Compound	Space group	Theory	Plasma frequency [eV]	Rms Fermi velocity [×10⁵ m/s]	Resistivity times mean free path [×10⁻¹⁶ Ω m²]	Lowest plasma frequency [eV]	Highest plasma frequency [eV]	Resistivity times mean free path along best axis [×10⁻¹⁶ Ω m²]
PtSn2	P21/c	r2SCAN	4.89	6.99	15.8	3.99	5.67	12.5
Sc2GaGe2	Immm	r2SCAN	4.50	5.69	14.7	3.14	5.61	10.7
La2Zn3Ga	Fmmm	r2SCAN	2.59	3.01	24.9	2.32	2.73	23.2
TiMn3Ga2C2	P3m1	r2SCAN	2.45	2.84	25.4	1.45	2.82	20.2
Ag3GeTe4	I-42m	r2SCAN+rVV10	2.68	3.77	28.2	2.63	2.71	26.8
MgPt4	I4/m	r2SCAN	3.28	2.60	14.8	3.19	3.33	13.9
Sc2Fe3Sn	P63/mmc	r2SCAN	1.32	1.75	51.0	1.29	1.38	45.1
Rb4Pu3HfSe8	R-3m	r2SCAN+rVV10	0.43	0.62	207	0.28	0.48	157